First-principles data

RaNa<sub>6</sub>O<sub>4</sub> [P4<sub>2</sub>/nmc, tetragonal] by r²SCAN → calculated lowest direct energy gap with spin–orbit effects 1.80 eV
CrTeBr [P3m1] by r2SCAN+rVV10 → m*<sub>DOS</sub> (electrons) 1.7 m₀, conduction-band effective DOS at 300 K 5.7e+19 cm^-3, energy separation to the next conduction band of the same spin 0.41 eV, separation between the spin-up and spin-down conduction band minima 1.01 eV, effective mass of a hole (m*<sub>h</sub>) 0.74 m₀, hole DOS effective mass 1.2 m₀
Sc2Ni2Rh4P [I4/mmm] by r²SCAN → bulk modulus B 189 GPa
Pt<sub>12</sub>Mn<sub>3</sub>Hf [P4/mmm, tetragonal] by r²SCAN → bulk modulus B 231 GPa
Mn<sub>12</sub>Ca<sub>2</sub>As<sub>7</sub> [P-6, hexagonal] by r²SCAN → V/N 16.7 Å³/atom
CrRbCl<sub>3</sub> [P-1, triclinic] by r2SCAN+U+rVV10 shifted to the HSE06 gap → direct-transition absorption onset at α = 1 × 10⁴ cm⁻¹ 3.38 eV, calculated offset of the absorption onset above the band gap 0.06 eV, direct-transition absorption onset at α = 10 × 10⁴ cm⁻¹ 5.96 eV, 589 nm absorption coefficient due to k-conserving transitions 0.00 per μm, ideal solar cell efficiency for a 0.5 μm thick absorber with direct absorption only 0.8 %
Y2Cu3Au [Fmmm] by r²SCAN → bare intraband plasma frequency ħω_p 4.95 eV, minimum principal-axis bare plasma energy ħω_p,min 4.04 eV, lowest bulk plasmon energy 12.03 eV, plasmonic quality factor −ε<sub>1</sub>/ε<sub>2</sub> at 633 nm 1.5, solar energy absorption of an opaque layer 30 %, luminous transmittance of a 10 nm thick film 49 %
La4BiTe3 [I4/mmm] by r2SCAN+rVV10 (remark: metallic, and in good metals electrons carry most of the heat) → bulk-to-shear modulus ratio 2.08, speed of sound (longitudinal) 3.73 km/s, transverse sound velocity 2.02 km/s, v<sub>m</sub> 2.26 km/s, Debye temperature 207 K, minimum lattice thermal conductivity κ<sub>min</sub> 0.41 W m⁻¹ K⁻¹